{"compound": "CdHgS2", "space_group": "P-4m2", "system": "(100) surface, 18.6 Å film", "method": "PBEsol", "electron affinity χ [eV]": 5.06}
{"compound": "MgCd₂Se₂Te", "space_group": "P3m1", "system": "(11-20) surface, 6.6-Å-thick slab", "method": "HSE06", "electron affinity χ [eV]": 3.52}